First-principles data

A neutral missing cesium atom in CoCsK₂O₂ in I4/mmm, no. 139 (30-atom host supercell) was studied in GGA-PBEsol, where its total spin moment m_s of the cell equals 11 Bohr magnetons and its maximum local spin moment equals 1.758 Bohr magnetons.
A substitutional nitrogen impurity at the sulfur site in ClSSrTl in R3m, no. 160 (on 1 of 7 sublattice sites) was studied in PBEsol+SOC, where its total spin moment m_s of the cell equals 0.997 Bohr magnetons and its maximum on-site orbital magnetic moment (absolute value) equals 0.002 Bohr magnetons.
Within MGGAC, a substitutional carbon impurity at the oxygen site (6-fold site) in Ba₃O₉SrTa₂ in P-3m1, no. 164 (dopant: C, 11.1%) is found to have a total spin moment m_s of the cell of 2.006 Bohr magnetons.
A substitutional iridium impurity at the ruthenium site in 6H-perovskite Ba₃NaO₉Ru₂ (on 1 of 4 sublattice sites) was studied in r²SCAN+rVV10 (remark: not the ground state; doubtful), where its total spin moment m_s of the cell equals 5 Bohr magnetons and its maximum local spin moment equals 1.495 Bohr magnetons.